Computed values

r2SCAN run on AlBN₂ (P3m1), V_B⁰ defect, 36-atom cell, from the pure elements finished: defect formation energy = 6.34 eV